{"formula": "Fe5Ni4", "sg": "I4/mmm", "xc": "r2SCAN", "density [g/cm³]": 8.37, "energy above competing phases [meV/atom]": 43, "cohesive energy [eV/atom]": 4.71, "states at Fermi level [per eV per atom]": 0.43}
{"formula": "interface of AlₓGa₁₋ₓP (x = 0.75) with AlP (substrate: Al₀.₇₅Ga₀.₂₅P(001))", "xc": "HSE06 + SOC", "electron barrier from the first layer into the second [eV]": -0.148, "hole barrier from the first layer into the second [eV]": 0.145, "calculated first layer's gap [eV]": 2.24, "calculated second layer's gap [eV]": 2.24}
{"formula": "P-6m2 MoP(10-11) on Fm-3m TiN(100), fit 2", "xc": "r2SCAN+rVV10", "work of separation [J/m²]": 2.55, "shortest distance across [Å]": 2.16, "contact potential [eV]": 1.75}
{"formula": "Y₀.₅Zr₀.₅O₁.₀₇N₀.₄₆/4H-SiC interface", "xc": "r2SCAN with hybrid band edges", "remark": "a learned potential made the glass", "hole barrier [eV]": 0.982}